CuGd₂KS₄ in Cmcm by r2SCAN shifted to the HSE06 gap -> theoretical offset of the absorption onset above the band gap 0.36 eV, absorption threshold for vertical transitions at α = 10 μm⁻¹ 3.26 eV, direct optical absorption coefficient α at λ = 589 nm 0.0063 per μm, η_max of an ideal 0.5 μm thick solar cell (direct transitions only) 11.0 %
Ca₃Rh₂Zn₄ in C2/m by r²SCAN -> Drude plasma frequency 3.85 eV, v_F,rms 5.85 ×10⁵ m/s, ρλ 20.2 ×10⁻¹⁶ Ω m², lowest free-carrier plasma energy 3.05 eV, Drude plasma energy (maximum over directions) 4.45 eV, resistivity scaling figure of merit ρλ for the best axis 15.2 ×10⁻¹⁶ Ω m²
CuMgO₇P₂ in C2 by r2SCAN+U -> shortest P–O bond length 1.50 Å, shortest Mg–O bond length 1.96 Å, shortest Cu–O bond length 2.00 Å
AlCsNa₂Sb₂ in Ibam by r2SCAN+rVV10 -> Bader partial charge averaged over Cs sites 0.71 e, Bader partial charge averaged over Na sites 0.81 e, Bader partial charge averaged over Al sites 1.54 e, Bader partial charge averaged over Sb sites -1.93 e
AlZnZr₄ in I422 by r²SCAN -> Zn quadrupolar coupling magnitude 10.2 MHz, highest ν_NQR(Zn) 3.07 MHz, V_zz at the Al nucleus 1.67 ×10²¹ V/m², (V_xx − V_yy)/V_zz at the Al site 0.00, Al quadrupolar coupling magnitude 5.90 MHz, highest ν_NQR(Al) 1.77 MHz
Cu₃Pt₃Sc₂ in Pmmm by r²SCAN -> CIE L* 80, redness (a*) -1, yellowness (b*) 2, C*_ab 3
KYO2 in P63/mmc by HSE06 -> theoretical band gap 5.8 eV
CuGaNb in Amm2 by r²SCAN -> Bader partial charge averaged over Nb sites 0.75 e, Bader partial charge averaged over Cu sites -0.46 e, Bader partial charge averaged over Ga sites -0.30 e
YFe(AsO4)2 in I-4m2 by r2SCAN+U -> V_zz at the Y nucleus 4.06 ×10²¹ V/m², (V_xx − V_yy)/V_zz at the Y site 0.00, V_zz at the Fe nucleus -1.25 ×10²¹ V/m², (V_xx − V_yy)/V_zz at the Fe site 0.01
Cl₆MnTi in P3̄1m by r2SCAN+U+rVV10 -> theoretical E_g (direct) 1.76 eV
AgAl₅Fe₄ in P4/mmm by r²SCAN -> V_zz at the Ag nucleus -1.54 ×10²¹ V/m², (V_xx − V_yy)/V_zz at the Ag site 0.00
Am3TaO7 in Cmcm by r²SCAN -> total spin moment (SOC included) 17.52 μB per formula unit